Calculated properties

According to LDA on r²SCAN+rVV10 geometries, an unsupported w-AlN(0001) film (P6_3mc, 7 cation layers) (2×2 cell, with 3 × (OH⁻ added on the positive face and H⁺ added on the negative face) per 33 Å² cell) (remark: not checked against measurements; the bare film is only metastable) has an energy of reaction of the pristine film with H2O, per charge pair formed on its faces (negative if exothermic) of -5.514 eV.

According to rev-vdW-DF2, SiCl4 adsorbed on (112)-oriented, Si-terminated tetragonal MoSi2 after prior adsorption of 5.6 I atoms/nm² (1.24 nm² cell) (remark: this method missed its lab check on clean surfaces; the surface itself rearranges) has an E_ads (negative if bound) of -0.30 eV and an E_ads − E_ads(clean surface), positive if weaker of 0.11 eV.

According to r²SCAN molecular dynamics, the recoil ejection of H2O from the surface of hydroxylated monoclinic HfO2(001), with 7.6 bridging OH per nm², then modified (added HCl: 5.7 per nm²) (kick along the outward normal to the group H2O as a whole, which has 1 O-Hf bond to the surface and whose O lies 1.14 Å below the highest atom, 1.06 nm² cell at 0 K, one trajectory after a recoil of 1.915 eV) (remark: may be off, as the trajectory didn't conserve energy well) has an E_kin,⊥(H2O) at t = 11.8 fs of 1.47 eV, an E_kin,⊥(H2O) at t = 26.8 fs of 0.91 eV, an E_kin,⊥(H2O) at t = 43.3 fs of 0.63 eV, an E_kin,⊥(H2O) at t = 64.3 fs of 0.45 eV and an E_kin,⊥(H2O) at t = 89.8 fs of 0.32 eV.

According to r²SCAN on HSE06 geometries, F on O's site next to Mg on Al's site in α-Al2O3 in R-3c (charge +1, spin 1/2, about C1 symmetry, nucleus: O with 4 Al at 1.87 to 2.03 Å, 2.49 Å from the atom with the most spin) (remark: HSE06, which gave the structure, may spread the hole too far) has a C_Q(¹⁷O) of -1.23 MHz and a site spin magnetisation (Voronoi-cell integration) of 0.161 electrons.

According to a mean-field microkinetic model on RPBE//rev-vdW-DF2 (worse than guessing on published processes), thermal ALD of TiSi2 on Si/Ti-terminated C54-TiSi2(131) (axes a < b < c) from Ti(C6H6)2, then SiH3CH3 (doses: 10 Pa for 2 s then 100 Pa for 10 s, with 5 s purges) (remark: this model missed its lab check; the model has no sink for the precursor's carbon, so any that stays limits growth; saturation is unsure, as dense layers rebuild the surface; no growth of TiSi2, with solid SiC favoured; that may be false, as this functional puts deposition too far uphill) has a net GPC (Si, 100 °C) of 0.00 atoms/nm², a net GPC (Ti, 100 °C) of 0.00 atoms/nm², a net GPC (Si, 200 °C) of 0.00 atoms/nm², a net GPC (Ti, 200 °C) of 0.00 atoms/nm², a net GPC (Si, 300 °C) of 0.00 atoms/nm² and a net GPC (Ti, 300 °C) of 0.00 atoms/nm².

At the harmonic transition-state theory on r²SCAN+rVV10//rev-vdW-DF2 level, the reaction Ru(Cp)* + H* → Ru* + CpH* on Ru(10-15) (remark: the same calculation in rev-vdW-DF2 missed its lab check on barriers; an adsorbate's ring lies on the surface, and has nearly left its metal; the saddle is only one stage's, and another may be higher; the barrier may be far too high, as the path may not begin at the reactant's lowest pose; DFT didn't follow the whole path) shows a log10 of the forward rate coefficient in s⁻¹ per surface site at 200 °C, for unit coverages of the reactants of -5.2, a log10 of the forward rate coefficient in s⁻¹ per surface site at 300 °C, for unit coverages of the reactants of -2.0 and a log10 of the forward rate coefficient in s⁻¹ per surface site at 400 °C, for unit coverages of the reactants of 0.2.

At the r²SCAN molecular dynamics level, one impact of a neutral 50 eV Ar atom on substrate-free graphene (incident along the normal, on a line that passes 1.10 Å from C at the top and 1.11 Å from C at the top, slab at 0 K, depths below the host's highest atom, negative above it) (remark: one trajectory, not a mean) shows a projectile kinetic energy at 0.8 fs of 50.02 eV, a projectile kinetic energy at 5 fs of 49.61 eV, a projectile kinetic energy at 9.2 fs of 46.55 eV, a projectile kinetic energy at 13.5 fs of 35.38 eV, a projectile kinetic energy at 16.3 fs of 25.38 eV and a projectile kinetic energy at 19.4 fs of 15.99 eV.

According to DFT (r2SCAN), an extra Ir atom in amorphous Na2Si2O5 (charge 0, mean over cells' lowest sites) (remark: not checked against measurements; a learned potential made the glass) has a heat of solution relative to bulk Ir of 3.83 eV and an E_sol vs. isolated Ir atom of -3.27 eV.

According to LAK on r²SCAN geometries, an O atom (neighbours Ga at 1.87 Å (which has 4 O), Zn at 2.08 Å (4 O), In at 2.18 Å (6 O), In at 2.40 Å (6 O); 2.6 Å from the defect) at an O vacancy (charge +2; the missing O was bonded to 1 In and 2 Ga; nearest metals In at 2.4 Å, Ga at 2.4 Å, Zn at 2.7 Å, Zn at 2.8 Å and Zn at 3.0 Å) in amorphous In-Ga-Zn-O (In:Ga:Zn = 1:2:1) (remark: such values missed their lab check; a learned potential made the glass) has a ¹⁷O quadrupolar coupling constant C_Q of -3.13 MHz and an asymmetry η_Q of the quadrupole coupling tensor of 0.78.

At the RPBE//rev-vdW-DF2 level, the elementary step Si2Cl6* → SiCl2SiCl3* + Cl* on the Ni/Si-terminated NiSi(111) surface precovered by 1.3 iPr-amd nm⁻² (1.54 nm² cell, iPr-amd: N,N'-diisopropylacetamidinate) (remark: the reactant is unbound in this method, so this means little) shows a barrier height from the adsorbed reactant to the transition state of 0.78 eV.

According to DFT (r2SCAN), Ga on the Zr site next to an O-site vacancy (Ga_Zr–V_O) in baddeleyite (zirconium(IV) oxide) (charge -3, on the O site with 3 Zr at 2.05 to 2.16 Å) (remark: such values missed their lab check, which had only other elements) has an initial-state shift in Zr 3d core-electron binding energy (ΔCEBE) from its perfect-crystal value, for a single atom 2.7 Å from the defect center of -0.86 eV, an initial-state shift in Zr 3d core-electron binding energy (ΔCEBE) from its perfect-crystal value, for a single atom 2.9 Å from the defect center of -1.00 eV and an initial-state shift in Zr 3d core-electron binding energy (ΔCEBE) from its perfect-crystal value, for a single atom 3.7 Å from the defect center of -0.80 eV.

According to r²SCAN with half a core hole, an O atom (neighbours Zn at 1.99 Å (which has 4 O), In at 2.11 Å (6 O), Zn at 2.16 Å (5 O), In at 2.20 Å (6 O)) in amorphous ternary oxide containing indium and zinc in a mole ratio of 1 to 3 (defect-free, quenched sample 5, rearranged to a lower form, 1 eV broadening, energy scale calibrated to ZnO's measured peak) (remark: such values missed their lab check; a learned potential made the glass) has an O K-edge absorption onset at a cross section of 0.25 Mb of 531.64 eV, a spectral centroid E_c of the oxygen K-edge absorption in the range 528 to 548 eV of 538.22 eV, a X-ray absorption peak energy E_p (O K edge, 1st of 2 peaks) of 533.3 eV and an E_peak (O K-edge XAS, 2nd of 2 peaks) of 538.0 eV.

At the PBEsol ΔSCF on r²SCAN geometries level, an O atom (bonded to 3 Hf at 2.11 to 2.25 Å and 1 Ta at 2.23 Å; 3.8 Å from the defect's centre; 2.2 Å into the monoclinic HfO2(001) from the electrode's outer plane) at an O vacancy (2.1 Å into the monoclinic HfO2(001) from the electrode's outer plane) in a stack of monoclinic HfO2(001) between TaC(001) electrodes (remark: atoms' shifts narrowly missed their lab check; one small model of the interface; the stack has a lower, rebuilt form; atoms move off their sites) shows a ΔE_B(O 1s) relative to the same atom in the defect-free system of 0.67 eV, an initial-state term of ΔE_B(O 1s) relative to the same atom in the defect-free model of 0.67 eV and a final-state contribution to the O 1s core-level shift relative to the same atom without the defect of 0.00 eV.

According to RPBE on rescaled r²SCAN geometries, a suspended (001)-oriented film, 1.17 nm in thickness, of TaAs (tantalum monoarsenide) in I4_1md (8 atomic layers, unlike faces with the top one Ta-terminated, with 8.4 F atoms/nm² adsorbed in an ordered layer on the top face, 300 K, current along the less conductive in-plane <100> axis) (remark: not checked against measurements; for the clean film: a lower magnetic state may have been missed) has a G_bal/G_bal,clean along the same crystal direction of 0.769.

At the optB86b-vdW on r²SCAN geometries level, iridium impurity atoms dissolved in WN (tungsten mononitride) in Pm-3m (rich limits set by the pure elements or spontaneous vacancies, ignoring other compounds) (remark: not checked against measurements) shows an equilibrium interstitial diffusion activation energy Q in the W-rich limit, measured from its lowest-energy site of 5.61 eV and an equilibrium interstitial diffusion activation energy Q in the N-rich limit, measured from its lowest-energy site of 6.69 eV.

At the r²SCAN+rVV10 level, AlN in the flat-layer P6_3/mmc-type hexagonal structure (planarity imposed), with Mg on 16.7% and Zr on 16.7% of cation sites (clamped to the wurtzite phase's (0001) plane at +1% biaxial strain, one quasi-random Al32Mg8Zr8N48 cell) shows an effective coordination number of nitrogen of 3.7 and an average bond distance of N to its bonded neighbors of 1.920 Å.